At the LAK on r2SCAN geometries level, Te-doped AlN (P63mc, 1.39% of N sites substituted, 6.7×10²⁰ cm⁻³) (neutral dopants in periodic images, cell of undoped host at r2SCAN, Cs, no SOC) (remark: not checked against measurements) shows a fraction of the conduction band edge state on tellurium of 0.4 % and a CBM spin splitting (minority − majority) of -0.173 eV.